Calculated properties

A vacancy on the O sublattice paired with a Cl atom occupying an O lattice site in monoclinic O2Zr (P2_1/c, monoclinic) (defect charge +3, O site with CN = 3, host d(O–Zr) = 2.05–2.16 Å) was studied in DFT-r2SCAN (remark: such values missed their lab check, which had only other elements), where its ΔEB(Zr 3d) w.r.t. perfect bulk (initial-state approx., 1 atom, 2.1 Å from defect center) equals 0.74 eV, its mean Zr 3d BE shift vs. defect-free bulk in the initial-state approximation (2 atoms 2.8 Å from the defect centre, lower-valued of 2 groups at this distance) equals 0.67 eV, its Zr 3d BE(defective) − BE(pristine), initial state only, single atom, higher-valued of 2 kinds of site at 2.8 Å from the defect centre equals 0.81 eV and its ΔEB(Zr 3d) w.r.t. perfect bulk (initial-state approx., 1 atom, 3.7 Å from defect center) equals 0.53 eV.
Within DFT-r2SCAN, Ga on Hf's site next to a vacancy of O in HfZrO4 (Pc) (polar orthorhombic phase, Hf and Zr in alternate (001) planes, charge -1, on the O site with 2 Hf at 2.04 to 2.14 Å and 1 Zr at 2.17 Å) (remark: such values missed their lab check, which had only other elements) is found to have a ΔEB(Zr 3d) w.r.t. perfect bulk (initial-state approx., 1 atom, 2.8 Å from defect center) of 0.00 eV, a ΔEB(Zr 3d) w.r.t. perfect bulk (initial-state approx., 1 atom, 3.5 Å from defect center) of -0.27 eV and a ΔEB(Zr 3d) w.r.t. perfect bulk (initial-state approx., 1 atom, 4.1 Å from defect center) of -0.31 eV.